Calculations on the gas-phase reaction Sc(Me-amd)3 → Sc(CH3NC(CH2)NCH3)(Me-amd) + HMe-amd (HMe-amd: N,N'-dimethylacetamidine, Me-amd: N,N'-dimethylacetamidinate) with transition-state theory on PBE0-D3(BJ) with Lindemann falloff (remark: the same calculation in ωB97M-V missed its lab check on main-group rates; the saddle lies below the separated products) yield a log10 of the upper-bound first-order rate constant (s⁻¹) at 300 °C under 100 Pa of N2 of -5.7.
With a collision-limit estimate on r2SCAN-D4//PBE0-D3(BJ) with Lindemann falloff, we obtain for the gas-phase reaction BH2N(C(CH3)(NCH3))(CH3) → BHN(C(CH3)(NCH3))(CH3) + H (remark: not checked against measurements) a log10 of the upper-bound first-order rate constant (s⁻¹) at 300 °C under 100 Pa of N2 of -14.0.
Calculations on the gas-phase reaction Ir(Me-amd)(CO)2 → Ir(CO)2 + Me-amd (Me-amd: N,N'-dimethylacetamidinate) with a collision-limit estimate on CCSD(T)//PBE0-D3(BJ) with Lindemann falloff (remark: not checked against measurements; spin-orbit coupling is treated only roughly; the program warned about an electronic state) yield a log10 of the upper-bound first-order rate constant (s⁻¹) at 300 °C under 100 Pa of N2 of -19.4.
With a collision-limit estimate on CCSD(T)//PBE0-D3(BJ) with Lindemann falloff, we obtain for the gas-phase reaction PtO → Pt + O (remark: not checked against measurements; a large T1 diagnostic; the program warned about an electronic state; spin-orbit coupling is treated only roughly; a ground state's spin is unsure) a log10 of the upper-bound first-order rate constant (s⁻¹) at 300 °C under 100 Pa of N2 of -26.1.
Calculations on the gas-phase reaction CH2CCHNCH2 → CH2CCH + CH2N with a collision-limit estimate on r2SCAN-D4//PBE0-D3(BJ) with Lindemann falloff (remark: not checked against measurements) yield a log10 of the upper-bound first-order rate constant (s⁻¹) at 300 °C under 100 Pa of N2 of -4.7.